Sc5Ti2B8C2H2 (space group R-3m) was studied in r2SCAN, where its formation energy equals -0.83 eV per atom.
A (0001)-oriented surface of hexagonal lutetium oxysulfide (space group P6_3/mmc) was studied in r2SCAN, where its surface energy equals 1.08 J/m².
A hydrogen interstitial in monoclinic Na3SbO (space group P2_1) was studied in r2SCAN+rVV10, against HSE06's band edges, where its defect's donor level, below the conduction-band bottom equals 0.74 eV, its defect's acceptor level, above the valence-band top equals 0.58 eV, its defect's deepest level, from the nearer band edge equals 0.58 eV and its formation energy of interstitial H⁺ at the valence-band top equals 0.75 eV.
Within HSE06, tetragonal Zn2PdO3 (space group P4_2/mmc) is found to have a volume of 12.1 Å³ per atom.
Within r2SCAN, orthorhombic HfZr2N (space group Cmc2_1) is found to have a shear modulus of 78 GPa and a Young's modulus of 198 GPa.
Within r2SCAN+rVV10, triclinic SnMoO4F2 (space group P-1) is found to have a formation energy of -2.22 eV per atom.
Within r2SCAN+rVV10, rhombohedral LaInSe2 (space group R-3m) is found to have a shear modulus of 20 GPa and a Young's modulus of 50 GPa.
Within r2SCAN, a neutral vacancy on the tin sublattice in rhombohedral Ti25Pd27Sn26 (space group R3) is found to have a change of the net moment by a vacancy of 0.00 μB.
Within HSE06, hexagonal WPN (space group P6_3mc) is found to have a theoretical band gap of 1.56 eV.
Within a hydrogen-like model (on r2SCAN+rVV10's band mass), a hydrogen interstitial in tetragonal Cu3Be2B3Te8 (space group P-4) (remark: a hydrogen-like estimate) is found to have a defect's acceptor level by HSE06, above the valence-band top of 0.05 eV and a defect's deepest level by HSE06, from the nearer band edge of 0.05 eV.
Within r2SCAN, Sc3Ti2Ge3 (space group Pnma) is found to have a mean energy of a set of vacancies of 1.74 eV.
Y3Pd2 (space group R-3) was studied in r2SCAN, where its density equals 6.49 g/cm³, its energy above competing phases equals 13 meV/atom, its cohesive energy equals 4.84 eV/atom and its states at Fermi level equals 1.03 per eV per atom.